Calculated properties

[HSE06 hybrid DFT] Cd(HSO4)2 (P2_1/c, monoclinic): calculated band gap = 6.5 eV
[HSE06 hybrid DFT] Ag3MnF6 (P21/c): calculated band gap = 2.8 eV
[r2SCAN+rVV10] K8Br5Cl3 (R-3m, rhombohedral): calculated band gap = 5.2 eV
[HSE06 hybrid DFT] CuC3N2H4Cl3 (P-1, triclinic): calculated band gap = 2.9 eV
[HSE06 hybrid DFT] Cs2ReI2Br4 (I4/mmm, tetragonal): calculated band gap = 2.7 eV
[r2SCAN+U] Mg14NiCoO16 (Pmmm, orthorhombic): calculated band gap = 3.5 eV
[HSE06 hybrid DFT] BaCu2Ge3O9·H2O (Cmcm, orthorhombic): calculated band gap = 3.7 eV
[HSE06 hybrid DFT] YNi2Rh3 (P6/mmm, hexagonal): calculated band gap = 0.0 eV
[HSE06 hybrid DFT] Rb3ZnB5O10 (P2_1/c, monoclinic): calculated band gap = 6.0 eV
[HSE06 hybrid DFT] Cd3Se2S (Cc, monoclinic): calculated band gap = 1.7 eV
[r2SCAN meta-GGA] Y2ZnGa3 (Imm2, orthorhombic): calculated band gap = 0.0 eV
[HSE06 hybrid DFT] C11H10ClCuN3O2 (P-1, triclinic): calculated band gap = 3.0 eV